Simulation summary

gaseous La(OH)3 (name: trihydroxolanthanum) was studied in ωB97M-V without VV10//ωB97X-D3(BJ), where its dipole moment equals 1.18 D.

Within scalar-relativistic r²SCAN, a pair of neutral Mg and Zr atoms in vacuum (μ < 0 if Zr is δ−, lowest-energy electronic solution found) is found to have a dipole moment at R = 0.2 Å of 0.12 D, a dipole moment at R = 0.25 Å of 1.79 D, a dipole moment at R = 0.3 Å of 2.14 D, a dipole moment at R = 0.35 Å of 2.85 D, a dipole moment at R = 0.4 Å of 3.74 D and a dipole moment at R = 0.45 Å of 4.58 D.

a pair of neutral Ti and Hg atoms in vacuum (μ < 0 if Hg is δ−, lowest-energy electronic solution found) was studied in scalar-relativistic r²SCAN, where its dipole moment at R = 0.3 Å equals 2.01 D, its dipole moment at R = 0.35 Å equals 2.16 D, its dipole moment at R = 0.4 Å equals -0.87 D, its dipole moment at R = 0.45 Å equals -1.57 D, its dipole moment at R = 0.5 Å equals -1.69 D and its dipole moment at R = 0.6 Å equals -3.81 D.

Within scalar-relativistic r²SCAN, an isolated pair of neutral Cr and Os atoms (lowest electronic state found, positive if the Os end is positive) is found to have a dipole moment at R = 1.3 Å of -0.17 D, a dipole moment at R = 1.4 Å of -0.19 D, a dipole moment at R = 1.5 Å of -0.21 D, a dipole moment at R = 1.6 Å of -1.44 D, a dipole moment at R = 1.8 Å of -0.94 D and a dipole moment at R = 2 Å of -1.65 D.

gaseous Ru(C9H15O2)3 (C9H15O2 has SMILES CCCCC(C(C)=O)=C(C)[O-]) (from the crystal with space group P-1, 2 formula units per primitive cell, hypothetical packing copied from the Co analogue) was studied in rev-vdW-DF2, where its dipole moment equals 1.84 D and its ⟨Ru–O⟩ equals 1.993 Å.

Within ωB97X-D3(BJ), gaseous RuH2(CH2CHCHCH2)(CO)2 (remark: a species has a lower, rearranged form) is found to have a dipole moment of 3.32 D.

gaseous ScCl3(AsH3) (name: (arsine)trichloroscandium) was studied in ωB97M-V without VV10//ωB97X-D3(BJ), where its dipole moment equals 4.19 D.

gaseous Hf(CH3O)I3 was studied in ωB97X-D3(BJ), where its dipole moment equals 3.20 D.

gaseous Si(OMe)3(iPr-amd) (iPr-amd: N,N'-diisopropylacetamidinato) was studied in PBE0-D3(BJ), where its dipole moment equals 2.54 D, its orbital energy of the HOMO equals -6.27 eV, its theoretical H-L gap equals 5.96 eV, its ZPVE equals 985.0 kJ/mol, its S°(298 K) equals 660 J/(mol K) and its harmonic frequency of the strongest IR band equals 1714 cm^-1.

gaseous CuCp(CNMe) (CNMe: methyl isocyanide) was studied in PBE0-D3(BJ), where its dipole moment equals 6.03 D, its orbital energy of the HOMO equals -5.53 eV, its theoretical H-L gap equals 5.06 eV, its ZPVE equals 343.2 kJ/mol, its S°(298 K) equals 418 J/(mol K) and its harmonic frequency of the strongest IR band equals 2287 cm^-1.

Within ωB97X-D3(BJ), gaseous triplet NiH(SiH3)(PF3)3 (remark: a species has a lower, rearranged form; a species is a high-lying triplet, not what would really form) is found to have a dipole moment of 1.65 D.

Within PBE0-D3(BJ), gaseous Y(OEt)3 is found to have a dipole moment of 0.07 D, an orbital energy of the HOMO of -7.09 eV, a theoretical H-L gap of 5.71 eV, a ZPVE of 547.0 kJ/mol, a S°(298 K) of 557 J/(mol K) and a harmonic frequency of the strongest IR band of 1195 cm^-1.

gaseous BiMe2(iBu) was studied in PBE0-D3(BJ), where its dipole moment equals 0.39 D, its orbital energy of the HOMO equals -6.38 eV, its theoretical H-L gap equals 6.18 eV, its ZPVE equals 506.6 kJ/mol, its S°(298 K) equals 458 J/(mol K) and its harmonic frequency of the strongest IR band equals 3103 cm^-1.

Within PBE0-D3(BJ), gaseous Ga(tBu)3 is found to have a dipole moment of 0.10 D, an orbital energy of the HOMO of -6.30 eV, a theoretical H-L gap of 5.49 eV, a ZPVE of 951.9 kJ/mol, a S°(298 K) of 569 J/(mol K) and a harmonic frequency of the strongest IR band of 2995 cm^-1.

gaseous Al(CH3CH(CH3)O)(N(SiH3)2)(CH3) was studied in ωB97X-D3(BJ), where its dipole moment equals 2.35 D.

Within PBE0-D3(BJ), gaseous P(NMe2)3 is found to have a dipole moment of 1.17 D, an orbital energy of the HOMO of -5.70 eV, a theoretical H-L gap of 5.45 eV, a ZPVE of 655.1 kJ/mol, a S°(298 K) of 480 J/(mol K) and a harmonic frequency of the strongest IR band of 2970 cm^-1.

a pair of neutral S and Fe atoms in vacuum (μ < 0 if Fe is δ−, lowest-energy electronic solution found) was studied in scalar-relativistic r²SCAN, where its dipole moment at R = 1.8 Å equals 3.95 D.

gaseous InHBr (name: bromohydridoindium) was studied in ωB97M-V without VV10//ωB97X-D3(BJ), where its dipole moment equals 2.63 D.

Within scalar-relativistic r²SCAN, a pair of neutral Mn and W atoms in vacuum (μ < 0 if W is δ−, lowest-energy electronic solution found) is found to have a dipole moment at R = 0.7 Å of 0.62 D, a dipole moment at R = 0.8 Å of -0.60 D, a dipole moment at R = 0.9 Å of -0.55 D, a dipole moment at R = 1 Å of -0.54 D, a dipole moment at R = 1.1 Å of -0.55 D and a dipole moment at R = 1.2 Å of -0.52 D.

Within scalar-relativistic r²SCAN, an isolated pair of neutral Al and Rh atoms (lowest electronic state found, positive if the Rh end is positive) is found to have a dipole moment at R = 0.5 Å of 0.89 D, a dipole moment at R = 0.6 Å of 2.58 D, a dipole moment at R = 0.7 Å of 2.01 D, a dipole moment at R = 0.8 Å of 2.20 D, a dipole moment at R = 0.9 Å of 2.11 D and a dipole moment at R = 1 Å of 3.02 D.

gaseous RuF5 was studied in ωB97X-D3(BJ), where its dipole moment equals 0.68 D.

a pair of neutral Ni and Tl atoms in vacuum (μ < 0 if Tl is δ−, lowest-energy electronic solution found) was studied in scalar-relativistic r²SCAN, where its dipole moment at R = 1.4 Å equals 1.01 D, its dipole moment at R = 1.5 Å equals 0.90 D, its dipole moment at R = 1.6 Å equals 0.76 D, its dipole moment at R = 1.8 Å equals 0.43 D, its dipole moment at R = 2 Å equals 0.51 D and its dipole moment at R = 2.2 Å equals 0.74 D.

Within PBE0-D3(BJ), gaseous SiBr(NMe2)3 is found to have a dipole moment of 2.57 D, an orbital energy of the HOMO of -6.44 eV, a theoretical H-L gap of 6.13 eV, a ZPVE of 657.5 kJ/mol, a S°(298 K) of 547 J/(mol K) and a harmonic frequency of the strongest IR band of 2992 cm^-1.

Within PBE0-D3(BJ), gaseous MgCp2(NHMe2) is found to have a dipole moment of 3.82 D, an orbital energy of the HOMO of -5.82 eV, a theoretical H-L gap of 5.42 eV, a ZPVE of 687.9 kJ/mol, a S°(298 K) of 509 J/(mol K) and a harmonic frequency of the strongest IR band of 763 cm^-1.

gaseous ReO2Me (name: methyldioxorhenium) was studied in ωB97M-V without VV10//ωB97X-D3(BJ), where its dipole moment equals 3.92 D.

Within ωB97M-V without VV10//ωB97X-D3(BJ), gaseous BH2(OMe) (name: methoxyborane) is found to have a dipole moment of 1.66 D.

Within ωB97M-V without VV10//ωB97X-D3(BJ), gaseous WMe6 (name: hexamethyltungsten) is found to have a dipole moment of 1.17 D.

gaseous C6H5NHSiH2NHSiH2NH2 was studied in ωB97X-D3(BJ), where its dipole moment equals 1.08 D.

Within ωB97M-V without VV10//ωB97X-D3(BJ), gaseous SnH(OH)2 (name: hydridodihydroxotin) is found to have a dipole moment of 2.52 D.

Within PBE0-D3(BJ), gaseous TaEt is found to have a dipole moment of 0.48 D, an orbital energy of the HOMO of -4.72 eV, a theoretical H-L gap of 2.70 eV, a ZPVE of 161.3 kJ/mol, a S°(298 K) of 328 J/(mol K) and a harmonic frequency of the strongest IR band of 3039 cm^-1.

Within ωB97M-V without VV10//ωB97X-D3(BJ), gaseous PbS2 (name: lead disulfide) is found to have a dipole moment of 0.01 D.

Within ωB97M-V without VV10//ωB97X-D3(BJ), gaseous CrO2H(OiPr) (name: hydrido(isopropoxo)dioxochromium) is found to have a dipole moment of 3.89 D.